First-principles data

Q: What does DFT-r2SCAN give for orthorhombic MgPt₂Si (space group Cmcm)?
A: The field gradient Vzz (Mg) is 0.85 ×10²¹ V/m², the field gradient's asymmetry (Mg) is 0.45, the quadrupole coupling size (Mg) is 4.07 MHz, the highest NQR line (Mg) is 1.18 MHz, the field gradient Vzz (Si) is -2.23 ×10²¹ V/m² and the field gradient's asymmetry (Si) is 0.53.

Task: estimate the DFT-r2SCAN result for EuCo2Ga8 (space group Pbam).
Answer: field gradient Vzz (Eu) -7.54 ×10²¹ V/m², field gradient's asymmetry (Eu) 0.49, quadrupole coupling size (Eu) 165 MHz and highest NQR line (Eu) 47.3 MHz

Q: What does DFT-r2SCAN give for tetragonal Ca₂AgGe (space group P4/mmm)?
A: The field gradient Vzz (Ge) is -11.2 ×10²¹ V/m², the field gradient's asymmetry (Ge) is 0.00, the quadrupole coupling size (Ge) is 53.2 MHz and the highest NQR line (Ge) is 8.86 MHz.

Q: What does r²SCAN+rVV10 give for Y8Si3PTe3 (space group R-3m)?
A: The field gradient Vzz (Si) is 0.49 ×10²¹ V/m², the field gradient's asymmetry (Si) is 0.22, the field gradient Vzz (P) is 0.39 ×10²¹ V/m², the field gradient's asymmetry (P) is 0.00, the field gradient Vzz (Te) is -3.22 ×10²¹ V/m² and the field gradient's asymmetry (Te) is 0.45.

Task: estimate the DFT-r2SCAN result for monoclinic AgCuPO₄ (space group P2₁/c).
Answer: field gradient Vzz (P) -2.18 ×10²¹ V/m² and field gradient's asymmetry (P) 0.89

Q: What does r²SCAN+rVV10 give for triclinic C₅H₁₁NO₅S (space group P-1)?
A: The field gradient Vzz (N) is -10.1 ×10²¹ V/m², the field gradient's asymmetry (N) is 0.37, the quadrupole coupling size (N) is 4.99 MHz, the highest NQR line (N) is 4.20 MHz, the field gradient Vzz (S) is 5.96 ×10²¹ V/m² and the field gradient's asymmetry (S) is 0.45.

Task: estimate the r²SCAN+rVV10 result for monoclinic K₃Tl₂AgBr₆ (space group C2/m).
Answer: field gradient Vzz (Tl) 2.88 ×10²¹ V/m², field gradient's asymmetry (Tl) 0.20, field gradient Vzz (Ag) -1.07 ×10²¹ V/m² and field gradient's asymmetry (Ag) 0.04

Q: What does DFT-r2SCAN give for Sr3La2N4 (space group C2/m)?
A: The field gradient Vzz (La) is -34.5 ×10²¹ V/m², the field gradient's asymmetry (La) is 0.50, the quadrupole coupling size (La) is 172 MHz and the highest NQR line (La) is 35.9 MHz.